Compound, Method, Remark, Reaction energy at infinite separation of the adsorbed species [eV]
CH3CH(C)NCHCNC(CH)CH2(ads) → CH3CH(C)NCHCNCCH2(ads) + CH(ads) on Ni(111), optB88-vdW//rev-vdW-DF2, not checked against measurements, 0.14